DFT results

| crystal | symmetry | case | functional | smallest aluminum–aluminum separation at maximum stress between atoms that were neighbours at zero strain [angstrom] | longest Al–Al bond length at peak stress (bonds as defined in the unstrained crystal) [angstrom] | smallest aluminum–scandium separation at maximum stress between atoms that were neighbours at zero strain [angstrom] | max. Al-Sc interatomic distance at max. stress (zero-strain neighbor list) [angstrom] |
|---|---|---|---|---|---|---|---|
| Al3Sc | Pm-3m | L12 structure, under a constant hydrostatic tension of 2 GPa, in tension along [111], other stresses relaxed, stress and strain counted from the hydrostatic state | DFT-r2SCAN | 2.87 | 3.24 | 2.87 | 3.24 |